Simulation summary

r²SCAN+rVV10 run on (2×1) reconstruction of clean Si(001), band of the Si-H stretch of SiH bonded to three Si (one mode per cell) at the reacting site after the step H2O(g) → OH* + H* (at the two atoms of one dimer (bare Si and bare Si)), cell covering 2.4 square nanometres (remark: not checked against measurements; this method's intensities are noisy on Si and Ge, and weak ones by twofold or more; the product may have lower forms) finished: absolute IR intensity A per cell (E-field perpendicular to the surface) = 14 km/mol
r²SCAN+rVV10 run on OH-terminated α-cristobalite SiO2(101) with 4.9 single Si-OH groups per nm², band of the O-H stretch of weakly hydrogen-bonded OH bonded to Si (one mode per cell) at the reacting site after the step O-MoCl4* + H2O → O-MoCl3(OH)* + HCl (earlier: MoCl5 binds at O-H and loses Cl as HCl), cell covering 1.6 square nanometres (remark: not checked against measurements; the product may have lower forms) finished: absolute IR intensity A per cell (E-field perpendicular to the surface) = 84 km/mol
GGA-PBEsol run on amorphous Si3N4 with 4.3 F and 4.3 NH per nm², band of the antisymmetric Si-N stretch of NH bonded to two Si (mixed with the bend of NH bonded to two Si; one mode per cell), cell covering 1.2 square nanometres (remark: not checked against measurements; one small patch, and a learned potential made the glass; rough, from few k-points) finished: infrared intensity per cell, sum of the two in-plane polarizations = 290 km/mol
r²SCAN+rVV10 run on hydroxylated (-111) surface of monoclinic HfO2 with 2.3 terminal OH/nm² and 2.3 bridging OH/nm², band of the bend of OH bonded to two Hf (the higher in wavenumber of 2 such; one mode per cell) at the reacting site before the step O-H* + ZnEt2 → O-ZnEt* + C2H6, cell covering 1.3 square nanometres (remark: not checked against measurements) finished: absolute IR intensity A per cell (E-field perpendicular to the surface) = 0.4 km/mol